Crystal & Symmetry & Method & Maximum long-time d-shell magnetic moment in the paramagnetic phase [μ_B] & Instantaneous d-shell moment (maximum over sites) [μ_B] & Mass enhancement factor \\
\hline
AuCuMg8O10 & P4/m, tetragonal & PBEsol+DMFT & 0.000 & 0.062 & 1.000 \\